Simulation summary

DFT (r2SCAN) gives Ca<sub>2</sub>RhGa<sub>6</sub> (C2/m, No. 12) an interband contribution to ε<sub>2</sub> at 3 eV of 15 and an interband contribution to ε<sub>2</sub> at 5 eV of 6.6.

DFT (r2SCAN) gives YPt<sub>7</sub>Bi<sub>2</sub>P<sub>2</sub> (I4/mmm, No. 139) an interband contribution to ε<sub>2</sub> at 3 eV of 14 and an interband contribution to ε<sub>2</sub> at 5 eV of 6.8.

DFT (r2SCAN) gives Mg2Hf4CN (P-3m1) an interband contribution to ε<sub>2</sub> at 3 eV of 9.9 and an interband contribution to ε<sub>2</sub> at 5 eV of 7.7.

DFT (r2SCAN) predicts that AgZr<sub>2</sub>S<sub>4</sub> (Fd-3m, No. 227) has an interband contribution to ε<sub>2</sub> at 3 eV of 9.4 and an interband contribution to ε<sub>2</sub> at 5 eV of 6.6.

DFT (r2SCAN) gives LaRu2SnP (P4/nmm) an interband contribution to ε<sub>2</sub> at 3 eV of 11 and an interband contribution to ε<sub>2</sub> at 5 eV of 9.6.

DFT (r2SCAN) predicts that full-Heusler Rh2MnSb (Fm-3m) has an interband contribution to ε<sub>2</sub> at 0.5 eV of 17, an interband contribution to ε<sub>2</sub> at 0.75 eV of 8.1, an interband contribution to ε<sub>2</sub> at 1 eV of 6.1, an interband contribution to ε<sub>2</sub> at 1.25 eV of 7.5, an interband contribution to ε<sub>2</sub> at 1.5 eV of 7.1 and an interband contribution to ε<sub>2</sub> at 2 eV of 12.

DFT (r2SCAN) predicts that ScCoIrB2 (I-4m2) has an interband contribution to ε<sub>2</sub> at 0.5 eV of 37, an interband contribution to ε<sub>2</sub> at 0.75 eV of 33, an interband contribution to ε<sub>2</sub> at 1 eV of 18, an interband contribution to ε<sub>2</sub> at 1.25 eV of 15, an interband contribution to ε<sub>2</sub> at 1.5 eV of 14 and an interband contribution to ε<sub>2</sub> at 2 eV of 20.

DFT (r2SCAN) gives ScCo2Al (Fm-3m) an interband contribution to ε<sub>2</sub> at 0.5 eV of 43, an interband contribution to ε<sub>2</sub> at 0.75 eV of 24, an interband contribution to ε<sub>2</sub> at 1 eV of 18, an interband contribution to ε<sub>2</sub> at 1.25 eV of 21, an interband contribution to ε<sub>2</sub> at 1.5 eV of 21 and an interband contribution to ε<sub>2</sub> at 2 eV of 20.

DFT (r2SCAN) predicts that Zr<sub>2</sub>O (P4<sub>2</sub>/mnm, No. 136) has an interband contribution to ε<sub>2</sub> at 0.5 eV of 21, an interband contribution to ε<sub>2</sub> at 0.75 eV of 22, an interband contribution to ε<sub>2</sub> at 1 eV of 22, an interband contribution to ε<sub>2</sub> at 1.25 eV of 17, an interband contribution to ε<sub>2</sub> at 1.5 eV of 13 and an interband contribution to ε<sub>2</sub> at 2 eV of 18.

DFT (r2SCAN) gives HfPt2Cu (P4/mmm) an interband contribution to ε<sub>2</sub> at 3 eV of 13 and an interband contribution to ε<sub>2</sub> at 5 eV of 14.

DFT (r2SCAN) predicts that La2Pd6Au (P-3m1) has an interband contribution to ε<sub>2</sub> at 0.5 eV of 28, an interband contribution to ε<sub>2</sub> at 0.75 eV of 34, an interband contribution to ε<sub>2</sub> at 1 eV of 26, an interband contribution to ε<sub>2</sub> at 1.25 eV of 26, an interband contribution to ε<sub>2</sub> at 1.5 eV of 28 and an interband contribution to ε<sub>2</sub> at 2 eV of 21.

DFT (r2SCAN) predicts that V<sub>3</sub>Cr<sub>2</sub>Ni (P4/mmm, No. 123) has an interband contribution to ε<sub>2</sub> at 3 eV of 29 and an interband contribution to ε<sub>2</sub> at 5 eV of 9.6.